Simulation summary

compound, symmetry, case, functional, remark, smallest-magnitude principal value of the ¹H hyperfine tensor [MHz], middle principal ¹H HFC value by magnitude [MHz], ¹H A-tensor principal component of greatest magnitude [MHz]
4H-SiC, -, "Si-site vanadium adjacent to H at an interstitial site, 4H polytype, charge -2, spin 1, on the quasi-cubic site of Si, about Cs symmetry, nucleus: H with 1 V at 1.70 Å and 3 Si at 1.86 to 1.87 Å, part of the defect, 1.7 Å from the atom with the most spin", HSE06, -, 8.60, -33.5, -33.5
wurtzite AlN, P63mc, "Mg(Al)–H(i) center, charge -1, spin 1/2, about Cs symmetry, nucleus: H with 3 Al at 1.97 to 2.06 Å and 3 N at 2.07 to 2.14 Å, part of the defect and with the most spin", HSE06, this charge is never the stable one, 1110, 1112, 1115
alpha-Al2O3, -, "La(Al)–H(i) center, charge 0, spin 1/2, about C1 symmetry, nucleus: H with 2 Al at 1.90 to 2.02 Å, 6 O at 1.97 to 2.15 Å and 1 La at 2.82 Å, part of the defect and with the most spin", HSE06, this charge is never the stable one, 1395, 1400, 1419
ZrSiO4, I41/amd, "La(Zr)–H(i) center, charge -1, spin 1/2, about C1 symmetry, nucleus: H with 1 O at 0.99 Å, part of the defect, 2.61 Å from the atom with the most spin", HSE06, this charge is never the stable one, 3.54, 5.31, 17.2